DFT results

Task: estimate the r2SCAN+rVV10 result for the etch step (*C)2(*CH)CH + H2O2(g) → (*C)2CH(OH) + *CH(OH) (H2O2 breaking the C-C dimer bond) on hydrogen-terminated diamond(100) (2×1), a single H on every dimer atom (surface area of 1.01 nm² per cell).
Answer: length of the new C-O bond in the product (shorter of two) 1.41 Å and length of the new C-O bond in the product (longer of two) 1.45 Å